Calculated properties

DFT (r2SCAN) gives orthorhombic InZnY (Imm2) a wavelength (dip in reflectance) of 450 nm and a reflectance (dip in reflectance) of 45 %.
r²SCAN+rVV10 predicts that tetragonal Sc₅GeBi₄ (I4/m) has a wavelength (dip in reflectance) of 740 nm and a reflectance (dip in reflectance) of 41 %.
DFT (r2SCAN) predicts that tetragonal Bi₃In₁₂Zn (P4/mmm) has a wavelength (dip in reflectance) of 570 nm and a reflectance (dip in reflectance) of 81 %.
r²SCAN+rVV10 predicts that BaIrAs (P213) has a wavelength (dip in reflectance) of 700 nm and a reflectance (dip in reflectance) of 38 %.
DFT (r2SCAN) predicts that C14 Mg₂Ho has a wavelength (dip in reflectance) of 560 nm and a reflectance (dip in reflectance) of 46 %.
DFT (r2SCAN) predicts that tetragonal IrCoScB₂ (I4̄m2) has a wavelength (dip in reflectance) of 740 nm and a reflectance (dip in reflectance) of 48 %.
DFT (r2SCAN) predicts that orthorhombic Ga₅ZnLa₆ (Immm) has a wavelength (dip in reflectance) of 630 nm and a reflectance (dip in reflectance) of 58 %.
DFT (r2SCAN) predicts that cubic In₃Li₁₃ (Fd3̄m) has a wavelength (dip in reflectance) of 420 nm and a reflectance (dip in reflectance) of 35 %.
r²SCAN+rVV10 gives CsIrP (P4/nmm) a wavelength (dip in reflectance) of 580 nm and a reflectance (dip in reflectance) of 24 %.
DFT (r2SCAN) predicts that tetragonal ZnRhSr (P4/nmm) has a wavelength (dip in reflectance) of 650 nm and a reflectance (dip in reflectance) of 40 %.
DFT (r2SCAN) predicts that tetragonal V₂BaP₂ (I4/mmm) has a wavelength (dip in reflectance) of 530 nm and a reflectance (dip in reflectance) of 33 %.
DFT (r2SCAN) gives rhombohedral AlCo₄Fe₂Si (R3̄m) a wavelength (dip in reflectance) of 420 nm and a reflectance (dip in reflectance) of 49 %.
DFT (r2SCAN) gives SrCaRh2N2 (P-4m2) a wavelength (dip in reflectance) of 530 nm and a reflectance (dip in reflectance) of 40 %.
r²SCAN+rVV10 gives SnAsSe4 (C2/m) a wavelength (dip in reflectance) of 650 nm and a reflectance (dip in reflectance) of 30 %.
r²SCAN+rVV10 predicts that tetragonal Ga₂GeBi (I4̄2d) has a wavelength (dip in reflectance) of 520 nm and a reflectance (dip in reflectance) of 31 %.
r²SCAN+rVV10 gives Ge2Te3 (R-3m) a wavelength (dip in reflectance) of 560 nm and a reflectance (dip in reflectance) of 41 %.
DFT (r2SCAN) gives monoclinic Au₄Pd₃Zr₂ (C2/m) a wavelength (dip in reflectance) of 530 nm and a reflectance (dip in reflectance) of 49 %.
DFT (r2SCAN) predicts that orthorhombic Zn₂IrSr (Cmcm) has a wavelength (dip in reflectance) of 410 nm and a reflectance (dip in reflectance) of 50 %.
r²SCAN+rVV10 gives monoclinic Zr₂PdTe₄ (C2/m) a wavelength (dip in reflectance) of 440 nm and a reflectance (dip in reflectance) of 34 %.
DFT (r2SCAN) predicts that orthorhombic Pd₂ZrHf (Pmc2₁) has a wavelength (dip in reflectance) of 400 nm and a reflectance (dip in reflectance) of 37 %.
DFT (r2SCAN) predicts that tetragonal Ni₂FeTi (P4/mmm) has a wavelength (dip in reflectance) of 420 nm and a reflectance (dip in reflectance) of 58 %.
DFT (r2SCAN) predicts that orthorhombic AlAg₂Zr₂ (Cmmm) has a wavelength (dip in reflectance) of 570 nm and a reflectance (dip in reflectance) of 53 %.
DFT (r2SCAN) gives orthorhombic TlSm₂ (Pmmn) a wavelength (dip in reflectance) of 420 nm and a reflectance (dip in reflectance) of 43 %.
DFT (r2SCAN) predicts that hexagonal Zr₂PN (P6₃/mmc) has a wavelength (dip in reflectance) of 520 nm and a reflectance (dip in reflectance) of 49 %.
DFT (r2SCAN) gives tetragonal SnAu₅Si (P4/mmm) a wavelength (dip in reflectance) of 740 nm and a reflectance (dip in reflectance) of 67 %.
DFT (r2SCAN) predicts that orthorhombic PtCa₄Ge₃ (Pmm2) has a wavelength (dip in reflectance) of 740 nm and a reflectance (dip in reflectance) of 37 %.
DFT (r2SCAN) predicts that orthorhombic In₄Pd₄Sr₃ (Immm) has a wavelength (dip in reflectance) of 460 nm and a reflectance (dip in reflectance) of 42 %.
DFT (r2SCAN) gives tetragonal SnTaY (P4/nmm) a wavelength (dip in reflectance) of 580 nm and a reflectance (dip in reflectance) of 47 %.
DFT (r2SCAN) gives orthorhombic Al₆Ir₅ (Immm) a wavelength (dip in reflectance) of 740 nm and a reflectance (dip in reflectance) of 46 %.
DFT (r2SCAN) predicts that hexagonal Cu₅Sc (P6/mmm) has a wavelength (dip in reflectance) of 470 nm and a reflectance (dip in reflectance) of 50 %.
DFT (r2SCAN) gives ScNiZn5 (P4/mmm) a wavelength (dip in reflectance) of 410 nm and a reflectance (dip in reflectance) of 46 %.
DFT (r2SCAN) gives tetragonal AlGaMg₂ (P4/mmm) a wavelength (dip in reflectance) of 690 nm and a reflectance (dip in reflectance) of 67 %.